First-principles data

formula & case & theory & remark & base-10 logarithm of the reverse rate coefficient in s⁻¹ at 250 °C \\
\hline
wurtzite CoO(0001) with 5.7 bridging OH per nm² (a model of cobalt's native oxide) & reaction [C2H5O]* + Hf(NMe2)4 → NMe2* + [C2H5O]Hf(NMe2)3 (Hf(NMe2)4 = tetrakis(dimethylamido)hafnium) at a full inhibitor layer of ethanol (bound by EtOH + OH* → C2H5O* + H2O; 5.7 per nm²), less one molecule per cell,, 1.40 nm² cell, gas at 10 Pa & transition-state theory on HSE06-D3(BJ)//r²SCAN+rVV10 & not checked against measurements; from a constrained structure, not a true saddle; in the adsorbed product the ligand only bridges to the surface; other bonds change too; with estimated vibrations & 6.8 \\
clean TiN(100) & reaction RuCpEt(CO)2 → Ru(C5H5)(CO)2* + Et* (RuCpEt(CO)2 = dicarbonyl(cyclopentadienyl)(ethyl)ruthenium) at a full inhibitor layer of acetic acid (bound by AcOH → C2H3O2* + ½ H2; 5.6 per nm²), 1.78 nm² cell, gas at 10 Pa & transition-state theory on rev-vdW-DF2//r²SCAN+rVV10 & not checked against measurements; a product has no bond to the surface, and might desorb; an unconfirmed saddle; other bonds change too; with estimated vibrations & 9.1 \\